Task: estimate the DFT-r2SCAN result for an AuPt/amorphous HfO2 gate stack (remark: a learned potential made the glass; this method failed a lab check: effective work function on HfO₂).
Answer: effective work function 5.07 eV